Q: What does B3PW91 give for ZnZrO3 [Pnma, orthorhombic]?
A: The calculated band gap E_g is 5.16 eV.

Task: estimate the WC result for La2PdZnSb2O2 [P-4m2].
Answer: calculated band gap E_g 0.00 eV

Q: What does HSE12s give for Pd2CuAuZn [Cmcm, orthorhombic]?
A: The calculated band gap E_g is 0.00 eV.

Task: estimate the PBEsol+DMFT result for VCo2Ga [P4/mmm, tetragonal] (P4/mmm order with 67% unlike pairs).
Answer: calculated band gap E_g 0.00 eV